Computed values

r2SCAN meta-GGA predicts that Dy-123 (Ba₂DyCu₃O₆) has an E_f of -2.14 eV/atom.

r2SCAN+rVV10 predicts that MgZnSnSe4 in I-4 has a D_calc of 4.73 g/cm^3, a decomposition energy (negative if stable) of 51 meV atom⁻¹ and a cohesive energy Ec of 3.34 eV/atom.

r2SCAN meta-GGA predicts that orthorhombic YbPtZn in Pnma has a volume of 19.1 Å3/atom.

r2SCAN+rVV10 gives the (111) facet of half-Heusler TiCoSb in F4̄3m (without spin polarization) (remark: may be polar) a surface energy per unit area of 2.21 J m⁻².

r2SCAN meta-GGA predicts that cubic MnAl₁₂ in Im3̄ has a largest local moment of 2.09 μB, a saturation magnetic polarisation Js of 0.00 T, an absolute spin polarisation at the Fermi level of 0.0 % and an energy of the lowest non-ferromagnetic order relative to the ferromagnetic state of -97 meV per magnetic atom.

r2SCAN meta-GGA gives the (001) facet of triclinic YBi₂ReO₈ in P1̄ an ionisation potential from a semi-local functional of 7.93 eV and an E_vac − E_CBM (semilocal DFT) of 5.37 eV.

r2SCAN meta-GGA gives the (110) facet of orthorhombic MgCoGa₂ in Pnma (without spin polarization) a surface energy per unit area of 1.35 J m⁻².

r2SCAN meta-GGA gives orthorhombic SmCoGe₂ in Cmcm an E_f of -0.64 eV/atom.

r2SCAN+rVV10 predicts that the (11-1) surface of PbMgI4 in P2/m has a surface energy per unit area of 0.22 J m⁻².

HSE06 hybrid DFT gives Ag3Mg2TaO6 in C2/m a theoretical min. direct gap of 2.93 eV.

r2SCAN meta-GGA predicts that tetragonal LaScSi in I4/mmm has a largest local moment of 0.25 μB, a saturation magnetic polarisation Js of 0.15 T and an absolute spin polarisation at the Fermi level of 60 %.

r2SCAN+rVV10 predicts that trigonal Hf₂Tl₂C in P3̄m1 has an E_f of -0.47 eV/atom.

r2SCAN+rVV10 gives rhombohedral Rb₂ThB₆O₁₂ in R3̄ a theoretical band gap Eg of 5.78 eV.

Band-to-band tunnelling model with HSE06 gap and PBE momentum matrix elements predicts that a 32-µm-thick zinc-blende GaN drift layer with a doping concentration of 2×10¹⁵ cm⁻³ (remark: an upper limit) has a log10(J_tunnel) at VBR of -20 A/cm².

optB86b-vdW gives rhombohedral TlSbF₆ in R3̄ a net spin moment of 0.00 Bohr magnetons per atom.

HSE06 hybrid DFT gives tetragonal Zn₂ThGe₄O₁₂ in P4/nbm an E_f of -2.04 eV/atom.

r2SCAN+rVV10 gives triclinic PbSb₂F₁₂ in P1̄ a net spin moment of 0.00 Bohr magnetons per atom.

r2SCAN meta-GGA predicts that the (331) surface of Li2MgPb in Fm-3m has a work function Φ of 3.51 eV.

r2SCAN meta-GGA predicts that the (001) facet of tetragonal ScTiV₂Ge₂ in P4mm has a surface energy per unit area of 1.39 J m⁻².

r2SCAN meta-GGA predicts that orthorhombic CsNO₂ in Cmcm has a volume of 20.8 Å3/atom.

r2SCAN+rVV10 gives rhombohedral Pb₃(PO₄)₂ an E_f of -2.10 eV/atom. Experiment gives Pb3(PO4)2 (C2/c) a formation enthalpy of -620.3 kcal/mol (single crystal, 298 K).

r2SCAN meta-GGA predicts that Cs3MgH5 in I4/mcm has a D_calc of 3.21 g/cm^3, a decomposition energy (negative if stable) of -4 meV atom⁻¹ and a cohesive energy Ec of 2.03 eV/atom.

VASP (PBEsol with hybrid band edges) predicts that GaAs:Zn ([Zn] = 10^19.7 cm⁻³, growth temperature 1000 °C, anion share 0.6) has a log10 of the hole concentration in cm⁻³ of 19.70 and a supersaturation expressed as a chemical potential difference of -0.336 eV.

Our DFT code (r2SCAN) predicts that ZnTe, doped with 10^19 cm⁻³ P, grown at 1000 °C with anion share 0.1 has a log10 of the hole concentration in cm⁻³ of 19.00, a log10 of the compensating charge density in cm⁻³ of 14.17, a log₁₀(solubility/cm⁻³) of 20.43 and a supersaturation expressed as a chemical potential difference of -0.784 eV.